As on Ga's site next to C on As's site in zinc-blende GaAs (space group F-43m) (charge -1) was studied in r²SCAN (remark: such values missed their lab check, which had only other elements; one k-point can split like atoms by about 0.3 eV), where its ΔE_B(Ga 2p) w.r.t. perfect bulk (initial-state approx., 1 atom, 2.5 Å from defect center) equals -0.16 eV, its initial-state Ga 2p core-level binding-energy shift relative to the perfect crystal, averaged over 2 atoms 2.6 Å from the defect center equals -0.29 eV and its initial-state Ga 2p core-level binding-energy shift relative to the perfect crystal, averaged over 3 atoms 4.3 Å from the defect center equals -0.30 eV.
A vacancy of N next to interstitial H in wurtzite GaN (space group P63mc) (charge +2) was studied in r²SCAN (remark: such values missed their lab check, which had only other elements; the H fills the vacancy), where its initial-state Ga 2p core-level binding-energy shift relative to the perfect crystal, averaged over 3 atoms 2.1 Å from the defect center equals 1.54 eV, its ΔE_B(Ga 2p) w.r.t. perfect bulk (initial-state approx., 1 atom, 2.4 Å from defect center) equals 1.62 eV and its ΔE_B(Ga 2p) w.r.t. perfect bulk (initial-state approx., 1 atom, 3.2 Å from defect center) equals 0.76 eV.